Simulation summary

We ran hybrid DFT (HSE06) on H_i in the interfacial region of HfO₂ on Ge(001) (3.8 Å into the amorphous HfO2 from interface 1, the upper (001) face of Ge against HfO2, bonded to 1 O at charge +1, bonded to 3 Hf at charge -1) (remark: one site in one model; one charge is only metastable; includes a wider rearrangement of the stack; its rebonding leaves an atom further out short of a bond; its depth differs with its charge; this method missed its lab check; includes rebonding) and found that its configuration coordinate displacement ΔQ for the +1/-1 transition is 21.7 amu^½ Å.

We ran harmonic transition-state theory on optB88-vdW//rev-vdW-DF2 on the reaction of adsorbed Si₃H₈ with adsorbed F to form adsorbed SiH₃SiH₂SiH₂ and HF on the Si-terminated (210) surface of HfSi (lattice constants b < c < a) (remark: the same calculation in rev-vdW-DF2 missed its lab check on barriers; an adsorbate has partly split; the barrier may be too low, as DFT didn't follow the whole path) and found that its log10 of the forward rate coefficient in s⁻¹ per surface site at 200 °C, for unit coverages of the reactants is -6.1, its log10 of the forward rate coefficient in s⁻¹ per surface site at 300 °C, for unit coverages of the reactants is -2.7, its log10 of the forward rate coefficient in s⁻¹ per surface site at 400 °C, for unit coverages of the reactants is -0.4 and its log10 of the reverse rate constant in s⁻¹ at 300 °C, per site at unit coverages is 8.0.

When an O atom (neighbours Ga at 1.88 Å (which has 4 O), Ga at 1.91 Å (4 O), In at 2.30 Å (6 O), In at 2.34 Å (6 O); 3.99 Å from the defect) at an O vacancy holding one H (charge +1; as H on metal; the missing O was bonded to 3 In and 1 Ga; nearest metals In at 2.2 Å, In at 2.2 Å, In at 2.2 Å, Ga at 2.3 Å and Ga at 4.0 Å) in amorphous indium-gallium oxide (2:1 In:Ga) is calculated with r²SCAN ΔSCF (remark: not checked against measurements; a learned potential made the glass; without the cell's charged background, about 0.2 eV higher per unit of positive charge), the O 1s chemical shift in binding energy, referenced to the average of all O sites in the defect-free film is 0.50 eV.

We ran ωB97M-V/C-PCM//B3LYP-D4 on the aqueous cleavage of the Si-H bond of Si-H at a corner of a ten-atom cage cut from silicon and capped with H, as on a (111) face (a cluster model of silicon) by NH2O⁻ (3 further explicit waters, etchant at 1 mol/L, an alternative to the lowest path found, associative path) (remark: this method missed its lab check) and found that its free energy of activation ΔG_act (25 °C, max. rise from reactants or any prior minimum) is 104.9 kJ/mol.

We ran DFT (r2SCAN) on Mg on Hf's site next to Ti on Hf's site in HfZrO4 in Pc (polar orthorhombic phase, Hf and Zr in alternate (001) planes, charge -2, atom: Ti with 7 O at 1.80 to 2.46 Å, part of the defect) and found that its net Bader charge on Ti in the ground state is 2.29 e.

We ran PBEsol on HSE06 geometries on a vanadium substitutional on Hf in tetragonal hafnium(IV) silicate (HfSiO₄) in I4₁/amd, tetragonal (charge -2, spin 3/2, about C2v symmetry, nucleus: Si with 4 O at 1.60 to 1.64 Å, 3.49 Å from the atom with the most spin, mean of 2 alike) and found that its atomic spin population (Voronoi partitioning) is 0.004 electrons.

We ran DD-r²SCAN on Sc_Ga–Nᵢ in wurtzite gallium mononitride in P6₃mc, hexagonal (spin magnetic moments of 2 and 1 μB in charge states +1 and 0, respectively) (remark: such values missed their lab check) and found that its photon energy of vertical emission on electron capture at charge +1, if radiative is 0.74 eV, its vertical optical transition energy for electron ionization at q = 0 is 3.06 eV, its vertical emission energy for radiative hole capture at charge state 0 is 0.63 eV and its vertical optical transition energy for hole ionization at q = +1 is 2.95 eV.

We ran DFT (r2SCAN) on As on Si's site next to B on C's site in 4H-SiC in P63mc (on the quasi-cubic site of C and the quasi-cubic site of Si, net spin 1 μB at charge +1 and 0 μB at charge 0) (remark: one charge would lose its carrier to a band; such barriers missed their lab check, and real ones can be far lower) and found that its classical hole-capture energy barrier from the crossing of the configuration-coordinate curves, initial charge 0 is 0.11 eV and its activation barrier for capture of a hole at charge 0, Marcus model is 0.10 eV.

We ran LDA on r²SCAN+rVV10 geometries on substitutional Cd on the Al site at the 180° domain wall lying in the (112̄0) plane of wurtzite AlN (one defect of charge -1 per 107 Å² of armchair inversion boundary) (remark: not checked against measurements; uncorrected for its images' field, which can attract the wall) and found that its binding energy between defect and domain wall, E_b > 0 for attraction is 0.024 eV and its unsigned energy difference of the defect between the two domains is 0.000 eV.

We ran DFT (r2SCAN) on Hf on Al's site in OsAl in Pm-3m and found that its Bader charge on Hf is 1.70 e, its Hf magnetic moment is 0 μB, its Ω_rel is 8.1 Å³, its minimum Hf-Os distance is 2.68 Å and its minimum Hf-Al distance is 3.00 Å.

When Ni(PF₃)₄ on Al/Ni-terminated NiAl(110) with 2.4 preadsorbed CH₃ per nm² (simulation cell of 1.64 nm² in the surface plane) is calculated with rev-vdW-DF2, the longest Ni-P bond length in the adsorbate is 2.10 Å and the d_F–P of the adsorbed species is 1.58 Å.

We ran ωB97M-V/SMD//B3LYP-D4 on the breaking of the silicon–silicon bond in SiF₃-Si(GeH₃)₃ (a molecular model of SiGe) by the OH⁻ ion in water (extra explicit waters: 3, etchant: 1 M, mechanism: associative) (remark: this method missed its lab check) and found that its electronic energy of the fourth transition state (hydrogen transfer) relative to the isolated reactants is -111.1 kJ/mol and its relative electronic energy of the product complex (separated reactants set to zero) is -242.9 kJ/mol.

We ran HISS on Ca_Hf–Fᵢ in monoclinic hafnium(IV) oxide in P2₁/c, monoclinic (spin magnetic moments of 0 and 1 μB in charge states -1 and -2, respectively) (remark: the same atoms are lower as another defect; a lower electronic state was found; it has rearranged away from the named sites; one charge is never the lowest (negative U); such values missed their lab check) and found that its ΔE_rel at q = -1, initial geometry q = -2 is 3.36 eV, its S_HR in charge state -1, from the geometry of charge state -2 is 56, its accepting-mode phonon energy ħΩ for charge state -1, along the -1/-2 configuration coordinate is 59 meV and its accepting-mode phonon energy ħΩ for charge state -2, along the -1/-2 configuration coordinate is 34 meV.

We ran RPBE on r²SCAN geometries on an extra Si atom in amorphous Pd80Si20 (relaxed from the largest voids, mean over sites) (remark: not checked against measurements; a learned potential made the glass) and found that its insertion energy relative to bulk Si is -1.06 eV.

We ran r²SCAN+rVV10//rev-vdW-DF2 on Si₂H₆* dissociation to SiH₃SiH₂* + H* on the (112) face of Si-terminated tetragonal MoSi₂ carrying 1.8 C₆H₆ per nm² (simulation cell of 1.65 nm² in the surface plane) (remark: the same calculation in rev-vdW-DF2 missed its lab check on clean surfaces' barriers; DFT didn't follow the whole path; the clean surface's cell may differ in width; it binds differently on the clean surface) and found that its difference in gas-referenced transition-state energy between the covered and clean surfaces (covered − clean) is -0.13 eV.

We ran HSE06 ΔSCF on r²SCAN geometries on a Ga atom (neighbours O at 1.82, 1.88 and 1.94 Å; H at 1.55 Å; nearest metal In at 2.75 Å; 1.55 Å from the defect) at interstitial H (charge -1; as H on metal; nearest metals Ga at 1.6 Å, In at 2.3 Å, In at 3.0 Å, Ga at 3.4 Å and In at 3.5 Å) in amorphous indium-gallium oxide (3:1 In:Ga) (remark: not checked against measurements; a learned potential made the glass; usually not the lowest form at this charge; includes a lasting rearrangement of the glass; without the cell's charged background, about 0.2 eV higher per unit of positive charge) and found that its Ga 2p chemical shift in binding energy, referenced to the average of all Ga sites in the defect-free film is -0.24 eV.